[HSE06] LiFeF₆ (R3̄), +5.4% shear, axes [0001] and [112̄0] (remark: without LO-TO splitting): highest Γ-point phonon frequency = 685 1/cm
[PBEsol] Li₂AlIrO₄ (P2/m), biaxial ε∥ = +1%, (100) plane (remark: without LO-TO splitting): highest Γ-point phonon frequency = 598 1/cm
[PBEsol] BaCdSe₂ (P6₃/mmc) (remark: without LO-TO splitting): highest Γ-point phonon frequency = 177 1/cm
[PET-OMAD-S+D3(BJ) (machine-learned potential)] BeCd2ZnS4 (R3m) (remark: without LO-TO splitting): highest Γ-point phonon frequency = 617 1/cm